{"compound": "rock-salt tin(II) selenide", "method": "DFT (PBE)", "calculated HOMO-LUMO gap [eV]": 0.074}
{"compound": "ZrSiTe", "space_group": "P4/nmm", "system": "neutral Si-on-Te antisite, 24-atom cell", "method": "optB88-vdW", "calculated HOMO-LUMO gap [eV]": 0.000}
{"compound": "Zr3Si3N8", "space_group": "#146", "system": "neutral v_N center (next to 3 Si), 28-atom supercell", "method": "r2SCAN0", "calculated HOMO-LUMO gap [eV]": 0.000}
{"compound": "carbon", "space_group": "#69", "system": "O_C center, 1 out of 48", "method": "hybrid DFT (HSE06)", "remark": "doubtful: the moment doesn't fit the electron count, so bands are partly filled on this k-mesh", "calculated HOMO-LUMO gap [eV]": 0.000, "total spin moment ms of the cell [μ_B]": 0.500, "largest single-site spin moment (m_max) [μ_B]": 0.067}
{"compound": "ordered In0.75Ga0.25As", "space_group": "#215", "system": "Pb_Ga center, 1 out of 4", "method": "DFT (PBEsol)", "calculated HOMO-LUMO gap [eV]": 0.000}
{"compound": "Ba2AgAuBi2", "space_group": "#187", "method": "DFT (r2SCAN)", "calculated HOMO-LUMO gap [eV]": 0.000}
{"compound": "SnSi7C8", "space_group": "R3m", "system": "Ga substituting for Si (site 5 of 7), 14.3% Ga", "method": "DFT (r2SCAN)", "calculated HOMO-LUMO gap [eV]": 0.000}
{"compound": "MoS2", "system": "neutral S-on-Mo antisite in a sheet, under -2.4% of biaxial strain in its plane, 36-atom cell", "method": "hybrid DFT (HSE06)", "calculated HOMO-LUMO gap [eV]": 0.811}
{"compound": "InGa3Al2N6", "space_group": "P3m1", "system": "C substituting for N (site 3 of 6), 1 in 18", "method": "HSE06+D3(BJ)", "calculated HOMO-LUMO gap [eV]": 0.000}
{"compound": "GeSi2N4", "space_group": "#6", "system": "neutral v_N center (site 5 of 8), 28-atom supercell", "method": "DFT (PBE)", "calculated HOMO-LUMO gap [eV]": 0.000}
{"compound": "SnSi5Ge6", "space_group": "P3m1", "system": "neutral Ge vacancy (site 5 of 6), 48-atom cell", "method": "DFT (PBEsol)", "remark": "doubtful: the moment doesn't fit the electron count, so bands are partly filled on this k-mesh", "calculated HOMO-LUMO gap [eV]": 0.000}
{"compound": "ordered In0.75Ga0.25Sb", "space_group": "#215", "system": "Sn_Ga center, 1 out of 4", "method": "PW91", "calculated HOMO-LUMO gap [eV]": 0.000}
{"compound": "ordered Cd0.5Hg0.5S", "space_group": "#160", "system": "Ga_Cd center, 1 out of 7", "method": "DFT (PBEsol)", "calculated HOMO-LUMO gap [eV]": 0.000}
{"compound": "AlGa3B2P6", "space_group": "#6", "system": "C_P center (site 6 of 6), 16.7% C doping", "method": "DFT (PBE)", "calculated HOMO-LUMO gap [eV]": 0.000}
{"compound": "ordered SnS0.4Se0.6", "space_group": "#12", "system": "As_S center, 1 out of 6", "method": "DFT (LDA)", "calculated HOMO-LUMO gap [eV]": 0.000}
{"compound": "copper indium oxide", "space_group": "#194", "system": "N_O center, 25% N doping", "method": "DFT (LDA)", "remark": "doubtful: the moment doesn't fit the electron count, so bands are partly filled on this k-mesh", "calculated HOMO-LUMO gap [eV]": 0.000}